DFT results

TiMoS3Se (P3m1) was studied in GFN1-xTB (tight binding) (remark: doubtful: it relaxed to a cell whose proportions differ from the given one's by over 8%), where its average volume per atom equals 18 Å3/atom.